Experiment gives SiO2 (phase not stated) a band gap of 9.0 eV (300 K). Within HSE, SiO2 (space group I-43m) is found to have a computed electronic band gap of 7.49 eV.